DFT results

## amorphous InGaZnO4 of low density (4.75 g/cm³), O atom (of a hydroxyl; neighbours Zn at 2.05 Å (which has 4 O), In at 2.10 Å (5 O), Zn at 2.10 Å (4 O); H at 1.042 Å; 1.04 Å from the defect) at interstitial H (charge +1; as a hydroxyl; nearest metals Zn at 2.5 Å, In at 2.6 Å, Ga at 2.6 Å, Zn at 2.6 Å and Zn at 2.8 Å), 1 eV broadening, energy scale calibrated to ZnO's measured peak
r2SCAN with a full core hole results
remark: not checked against measurements; a learned potential made the glass; includes a lasting rearrangement of the glass
peak cross-section of the O K-edge absorption (1st of 3 peaks): 0.70 Mb
peak cross-section of the O K-edge absorption (2nd of 3 peaks): 0.79 Mb
peak cross-section of the O K-edge absorption (3rd of 3 peaks): 1.63 Mb